Calculated properties

formula & symmetry & system & theory & relative energy vs. the Pm ordering with 50% heteroatomic pairs [meV atom⁻¹] \\
\hline
Ga3Al5N8 & Pm & Pm order with 58% unlike pairs & r²SCAN & -3.100 \\